Simulation summary

formula & system & functional & BE(Pt 4f7/2) relative to the Fermi edge with single-line experimental calibration [eV] & Pt 4f7/2 binding energy shift relative to the substrate peak [eV] \\
\hline
clean Pt(111) surface & surface Pt atom (bonded to 9 Pt, and to O of the adsorbate; level with the adsorbate-free surface's top heavy atom; one of 3 alike) beside intact adsorbed O2, surface concentration Γ = 0.94 nm⁻² & RPBE ΔSCF on r2SCAN+rVV10 geometries & 71.12 & 0.06 \\